DFT results

4H-SiC, F on the C site adjacent to the Si vacancy, 4H polytype, charge -2, spin 1/2, on the hexagonal site of Si and the quasi-cubic site of C, about C1 symmetry, nucleus: C with 4 Si at 1.88 to 1.92 Å, 2.91 Å from the atom with the most spin by HSE06 hybrid DFT => smallest-magnitude principal value of the ¹³C hyperfine tensor 15.5 MHz, ¹³C hyperfine principal value A_2 (intermediate in magnitude) 15.8 MHz, largest-magnitude principal component of the carbon-13 HFC tensor 26.9 MHz, core-polarization contribution to the ¹³C isotropic hyperfine coupling constant -3.53 MHz